DFT results

When ThPtGa in P$\bar{6}$2m, hexagonal is calculated with PBEsol + SOC, the resistivity rise at 300 K is 0.34 % per K, the resistivity at 77 K is 8.1 μΩ cm, the resistivity of 8nm wire along best of three axes at 300 K is 46 μΩ cm, the current weighted mean free path at 300 K is 11 nm, the Drude lifetime at 300 K is 18 fs and the electronic thermal conductivity by Wiedemann Franz at 300 K is 18 W/(m K). We ran r2SCAN meta-GGA on Zr6RuSb2 in P-62m and found that its resistivity rise at 300 K is 0.35 % per K, its resistivity at 77 K is 24 μΩ cm, its resistivity of 8nm wire along best of three axes at 300 K is 69 μΩ cm, its current weighted mean free path at 300 K is 1.6 nm, its Drude lifetime at 300 K is 4.4 fs and its electronic thermal conductivity by Wiedemann Franz at 300 K is 5.8 W/(m K). When YPd5Al2 in I4/mmm is calculated with r2SCAN meta-GGA, the resistivity rise at 300 K is 0.37 % per K, the resistivity at 77 K is 1.5 μΩ cm, the resistivity of 8nm wire along best of three axes at 300 K is 22 μΩ cm, the current weighted mean free path at 300 K is 27 nm, the Drude lifetime at 300 K is 32 fs and the electronic thermal conductivity by Wiedemann Franz at 300 K is 79 W/(m K). When Sc$_4$Ru$_7$Ge$_6$ in Im$\bar{3}$m, cubic is calculated with r2SCAN meta-GGA, the resistivity rise at 300 K is 0.36 % per K, the resistivity at 77 K is 14 μΩ cm, the resistivity of 8nm wire along best of three axes at 300 K is 120 μΩ cm, the current weighted mean free path at 300 K is 3.1 nm, the Drude lifetime at 300 K is 10 fs and the electronic thermal conductivity by Wiedemann Franz at 300 K is 7.7 W/(m K). When LaIn$_2$Ge in P4mm, tetragonal is calculated with r2SCAN meta-GGA, the resistivity rise at 300 K is 0.35 % per K, the resistivity at 77 K is 5.9 μΩ cm, the resistivity of 8nm wire along best of three axes at 300 K is 37 μΩ cm, the current weighted mean free path at 300 K is 8.8 nm, the Drude lifetime at 300 K is 12 fs and the electronic thermal conductivity by Wiedemann Franz at 300 K is 25 W/(m K). When Tm$_3$Ni$_6$Ga$_2$ in Im$\bar{3}$m, cubic is calculated with r2SCAN meta-GGA, the resistivity rise at 300 K is 0.36 % per K, the resistivity at 77 K is 13 μΩ cm, the resistivity of 8nm wire along best of three axes at 300 K is 110 μΩ cm, the current weighted mean free path at 300 K is 4.4 nm, the Drude lifetime at 300 K is 13 fs and the electronic thermal conductivity by Wiedemann Franz at 300 K is 9.7 W/(m K). We ran r2SCAN meta-GGA on Cu3Au-type ZrPt$_3$ and found that its resistivity rise at 300 K is 0.36 % per K, its resistivity at 77 K is 1.9 μΩ cm, its resistivity of 8nm wire along best of three axes at 300 K is 44 μΩ cm, its current weighted mean free path at 300 K is 94 nm, its Drude lifetime at 300 K is 81 fs and its electronic thermal conductivity by Wiedemann Franz at 300 K is 66 W/(m K). We ran r2SCAN meta-GGA on HfCuSn in P6$_3$mc, hexagonal and found that its resistivity rise at 300 K is 0.35 % per K, its resistivity at 77 K is 6.0 μΩ cm, its resistivity of 8nm wire along best of three axes at 300 K is 25 μΩ cm, its current weighted mean free path at 300 K is 7.8 nm, its Drude lifetime at 300 K is 15 fs and its electronic thermal conductivity by Wiedemann Franz at 300 K is 23 W/(m K). When CrB-type HfAl is calculated with PBEsol + SOC, the resistivity rise at 300 K is 0.35 % per K, the resistivity at 77 K is 5.3 μΩ cm, the resistivity of 8nm wire along best of three axes at 300 K is 21 μΩ cm, the current weighted mean free path at 300 K is 4.9 nm, the Drude lifetime at 300 K is 8.2 fs and the electronic thermal conductivity by Wiedemann Franz at 300 K is 26 W/(m K). We ran PBEsol + SOC on Sc$_5$Bi$_4$Te in I4/m, tetragonal and found that its resistivity rise at 300 K is 0.36 % per K, its resistivity at 77 K is 4.3 μΩ cm, its resistivity of 8nm wire along best of three axes at 300 K is 46 μΩ cm, its current weighted mean free path at 300 K is 10 nm, its Drude lifetime at 300 K is 19 fs and its electronic thermal conductivity by Wiedemann Franz at 300 K is 27 W/(m K). When Pd$_3$Te$_4$ in Fd$\bar{3}$m, cubic is calculated with PBEsol + SOC, the resistivity rise at 300 K is 0.35 % per K, the resistivity at 77 K is 9.1 μΩ cm, the resistivity of 8nm wire along best of three axes at 300 K is 60 μΩ cm, the current weighted mean free path at 300 K is 4.4 nm, the Drude lifetime at 300 K is 8.7 fs and the electronic thermal conductivity by Wiedemann Franz at 300 K is 16 W/(m K). When SrAu$_2$Si$_2$ in I4/mmm, tetragonal is calculated with r2SCAN meta-GGA, the resistivity rise at 300 K is 0.36 % per K, the resistivity at 77 K is 3.0 μΩ cm, the resistivity of 8nm wire along best of three axes at 300 K is 27 μΩ cm, the current weighted mean free path at 300 K is 9.0 nm, the Drude lifetime at 300 K is 9.1 fs and the electronic thermal conductivity by Wiedemann Franz at 300 K is 44 W/(m K). We ran r2SCAN meta-GGA on La$_2$ZrPd$_9$ in P4/mmm, tetragonal and found that its resistivity rise at 300 K is 0.35 % per K, its resistivity at 77 K is 1.8 μΩ cm, its resistivity of 8nm wire along best of three axes at 300 K is 18 μΩ cm, its current weighted mean free path at 300 K is 25 nm, its Drude lifetime at 300 K is 32 fs and its electronic thermal conductivity by Wiedemann Franz at 300 K is 73 W/(m K). When Nb$_5$Sb$_4$ in I4/m, tetragonal is calculated with r2SCAN meta-GGA, the resistivity rise at 300 K is 0.36 % per K, the resistivity at 77 K is 8.2 μΩ cm, the resistivity of 8nm wire along best of three axes at 300 K is 61 μΩ cm, the current weighted mean free path at 300 K is 5.1 nm, the Drude lifetime at 300 K is 12 fs and the electronic thermal conductivity by Wiedemann Franz at 300 K is 14 W/(m K). When Zr$_3$Rh$_2$PdZn$_3$ in P$\bar{6}$2m, hexagonal is calculated with r2SCAN meta-GGA, the resistivity rise at 300 K is 0.35 % per K, the resistivity at 77 K is 13 μΩ cm, the resistivity of 8nm wire along best of three axes at 300 K is 52 μΩ cm, the current weighted mean free path at 300 K is 2.6 nm, the Drude lifetime at 300 K is 6.0 fs and the electronic thermal conductivity by Wiedemann Franz at 300 K is 11 W/(m K). We ran r2SCAN meta-GGA on Sc$_3$Cu$_4$Ge$_2$Si$_2$ in Immm, orthorhombic and found that its resistivity rise at 300 K is 0.38 % per K, its resistivity at 77 K is 2.0 μΩ cm, its resistivity of 8nm wire along best of three axes at 300 K is 35 μΩ cm, its current weighted mean free path at 300 K is 20 nm, its Drude lifetime at 300 K is 31 fs and its electronic thermal conductivity by Wiedemann Franz at 300 K is 46 W/(m K). When HoNiGe$_3$ in Cmmm, orthorhombic is calculated with r2SCAN meta-GGA, the resistivity rise at 300 K is 0.35 % per K, the resistivity at 77 K is 5.3 μΩ cm, the resistivity of 8nm wire along best of three axes at 300 K is 35 μΩ cm, the current weighted mean free path at 300 K is 8.0 nm, the Drude lifetime at 300 K is 9.5 fs and the electronic thermal conductivity by Wiedemann Franz at 300 K is 25 W/(m K). When TiW$_3$ in Fm$\bar{3}$m, cubic is calculated with PBEsol + SOC, the resistivity rise at 300 K is 0.38 % per K, the resistivity at 77 K is 0.94 μΩ cm, the resistivity of 8nm wire along best of three axes at 300 K is 16 μΩ cm, the current weighted mean free path at 300 K is 9.6 nm, the Drude lifetime at 300 K is 12 fs and the electronic thermal conductivity by Wiedemann Franz at 300 K is 98 W/(m K). We ran PBEsol + SOC on YAu$_2$ in I4/mmm, tetragonal and found that its resistivity rise at 300 K is 0.35 % per K, its resistivity at 77 K is 2.5 μΩ cm, its resistivity of 8nm wire along best of three axes at 300 K is 27 μΩ cm, its current weighted mean free path at 300 K is 14 nm, its Drude lifetime at 300 K is 18 fs and its electronic thermal conductivity by Wiedemann Franz at 300 K is 62 W/(m K). When AuIn2 in Fm-3m is calculated with r2SCAN meta-GGA, the resistivity rise at 300 K is 0.34 % per K, the resistivity at 77 K is 1.7 μΩ cm, the resistivity of 8nm wire along best of three axes at 300 K is 20 μΩ cm, the current weighted mean free path at 300 K is 15 nm, the Drude lifetime at 300 K is 11 fs and the electronic thermal conductivity by Wiedemann Franz at 300 K is 94 W/(m K). When Zr$_6$CuBi$_2$ in P$\bar{6}$2m, hexagonal is calculated with PBEsol + SOC, the resistivity rise at 300 K is 0.36 % per K, the resistivity at 77 K is 12 μΩ cm, the resistivity of 8nm wire along best of three axes at 300 K is 39 μΩ cm, the current weighted mean free path at 300 K is 3.1 nm, the Drude lifetime at 300 K is 9.8 fs and the electronic thermal conductivity by Wiedemann Franz at 300 K is 11 W/(m K). We ran r2SCAN meta-GGA on TmCuAs$_2$ in P4/nmm, tetragonal and found that its resistivity rise at 300 K is 0.35 % per K, its resistivity at 77 K is 4.8 μΩ cm, its resistivity of 8nm wire along best of three axes at 300 K is 36 μΩ cm, its current weighted mean free path at 300 K is 11 nm, its Drude lifetime at 300 K is 6.6 fs and its electronic thermal conductivity by Wiedemann Franz at 300 K is 29 W/(m K). We ran PBEsol + SOC on A15 Nb$_3$Pt in Pm$\bar{3}$n, cubic and found that its resistivity rise at 300 K is 0.35 % per K, its resistivity at 77 K is 50 μΩ cm, its resistivity of 8nm wire along best of three axes at 300 K is 300 μΩ cm, its current weighted mean free path at 300 K is 0.78 nm, its Drude lifetime at 300 K is 3.2 fs and its electronic thermal conductivity by Wiedemann Franz at 300 K is 2.6 W/(m K). When beta-TiCu$_3$ is calculated with r2SCAN meta-GGA, the resistivity rise at 300 K is 0.37 % per K, the resistivity at 77 K is 4.2 μΩ cm, the resistivity of 8nm wire along best of three axes at 300 K is 27 μΩ cm, the current weighted mean free path at 300 K is 4.5 nm, the Drude lifetime at 300 K is 12 fs and the electronic thermal conductivity by Wiedemann Franz at 300 K is 26 W/(m K). We ran r2SCAN meta-GGA on SmMgPd in P$\bar{6}$2m, hexagonal and found that its resistivity rise at 300 K is 0.35 % per K, its resistivity at 77 K is 13 μΩ cm, its resistivity of 8nm wire along best of three axes at 300 K is 53 μΩ cm, its current weighted mean free path at 300 K is 3.5 nm, its Drude lifetime at 300 K is 7.3 fs and its electronic thermal conductivity by Wiedemann Franz at 300 K is 12 W/(m K). We ran r2SCAN meta-GGA on Ta2Nb3Mo2 in R-3m and found that its resistivity rise at 300 K is 0.36 % per K, its resistivity at 77 K is 2.4 μΩ cm, its resistivity of 8nm wire along best of three axes at 300 K is 24 μΩ cm, its current weighted mean free path at 300 K is 5.1 nm, its Drude lifetime at 300 K is 7.3 fs and its electronic thermal conductivity by Wiedemann Franz at 300 K is 46 W/(m K). When Y$_3$Ni$_2$Ga$_7$ in Cmmm, orthorhombic is calculated with r2SCAN meta-GGA, the resistivity rise at 300 K is 0.35 % per K, the resistivity at 77 K is 5.8 μΩ cm, the resistivity of 8nm wire along best of three axes at 300 K is 33 μΩ cm, the current weighted mean free path at 300 K is 5.4 nm, the Drude lifetime at 300 K is 8.5 fs and the electronic thermal conductivity by Wiedemann Franz at 300 K is 23 W/(m K). We ran r2SCAN meta-GGA on ZrSn$_2$ in Fddd, orthorhombic and found that its resistivity rise at 300 K is 0.35 % per K, its resistivity at 77 K is 2.7 μΩ cm, its resistivity of 8nm wire along best of three axes at 300 K is 34 μΩ cm, its current weighted mean free path at 300 K is 13 nm, its Drude lifetime at 300 K is 14 fs and its electronic thermal conductivity by Wiedemann Franz at 300 K is 47 W/(m K). We ran PBEsol + SOC on YIr$_3$B$_2$ in P6/mmm, hexagonal and found that its resistivity rise at 300 K is 0.36 % per K, its resistivity at 77 K is 10 μΩ cm, its resistivity of 8nm wire along best of three axes at 300 K is 31 μΩ cm, its current weighted mean free path at 300 K is 3.9 nm, its Drude lifetime at 300 K is 5.7 fs and its electronic thermal conductivity by Wiedemann Franz at 300 K is 14 W/(m K). When YRu$_4$Sn$_6$ in I$\bar{4}$2m, tetragonal is calculated with PBEsol + SOC, the resistivity rise at 300 K is 0.35 % per K, the resistivity at 77 K is 43 μΩ cm, the resistivity of 8nm wire along best of three axes at 300 K is 250 μΩ cm, the current weighted mean free path at 300 K is 1.8 nm, the Drude lifetime at 300 K is 9.1 fs and the electronic thermal conductivity by Wiedemann Franz at 300 K is 3.1 W/(m K). When PrPtSn in Pnma, orthorhombic is calculated with r2SCAN meta-GGA, the resistivity rise at 300 K is 0.34 % per K, the resistivity at 77 K is 11 μΩ cm, the resistivity of 8nm wire along best of three axes at 300 K is 46 μΩ cm, the current weighted mean free path at 300 K is 4.5 nm, the Drude lifetime at 300 K is 7.9 fs and the electronic thermal conductivity by Wiedemann Franz at 300 K is 14 W/(m K). When half-Heusler MgCuSn is calculated with r2SCAN meta-GGA, the resistivity rise at 300 K is 0.36 % per K, the resistivity at 77 K is 0.92 μΩ cm, the resistivity of 8nm wire along best of three axes at 300 K is 18 μΩ cm, the current weighted mean free path at 300 K is 19 nm, the Drude lifetime at 300 K is 17 fs and the electronic thermal conductivity by Wiedemann Franz at 300 K is 130 W/(m K).